Calculated properties

Hf5TaAg2 (space group P-4m2), +2.4% uniaxial strain along [001]; PBEsol; density of states N(E) averaged over approximately E_F ± 0.2 eV: 0.926 states/eV per atom; energy relative to the unstrained structure: 7.992 meV atom⁻¹; longitudinal stress in uniaxial tension (+) or compression (−): 5.380 GPa
InTa3Bi5 (space group P6/mmm), -3% biaxial strain in (10-10), no Poisson relaxation; HSE06 (remark: doubtful: the k-mesh, or the interpolation on it, may be too coarse); density of states N(E) averaged over approximately E_F ± 0.2 eV: 0.448 states/eV per atom
V3NbAl2N2 (space group P3m1), (11-20)-plane biaxial strain: +3%; r²SCAN; density of states N(E) averaged over approximately E_F ± 0.2 eV: 0.616 states/eV per atom; avg. in-plane stress (+ = tension): 11.02 GPa
CrV2ZnN (space group P4/mmm); LDA; density of states N(E) averaged over approximately E_F ± 0.2 eV: 1.222 states/eV per atom
Co3Ge2S2 (space group R-3m), applied [0001]–[1-100] shear of +2.25%; AM05; density of states N(E) averaged over approximately E_F ± 0.2 eV: 0.688 states/eV per atom; spin polarization near the Fermi level: 2.38 %; largest atomic spin magnetic moment: 0.034 μB
Ti2Ag3 (space group I4/mmm); HSEsol; density of states N(E) averaged over approximately E_F ± 0.2 eV: 0.432 states/eV per atom; spin polarization near the Fermi level: -3.75 %; largest atomic spin magnetic moment: 0.948 μB
Co5NiCu4 (space group P3m1); v2-sregTM; density of states N(E) averaged over approximately E_F ± 0.2 eV: 0.751 states/eV per atom; spin polarization near the Fermi level: -57.82 %; largest atomic spin magnetic moment: 1.683 μB
Ni7Ge (space group P-6m2); PBEsol; density of states N(E) averaged over approximately E_F ± 0.2 eV: 1.549 states/eV per atom; spin polarization near the Fermi level: -59.75 %; largest atomic spin magnetic moment: 0.531 μB; MAE per atom (> 0 for easy axis): 0.015 meV atom⁻¹; uniaxial magnetocrystalline anisotropy constant K_u (positive for easy axis): 0.218 MJ/m³; orbital magnetic moment μ_L of the most magnetic species: 0.028 μB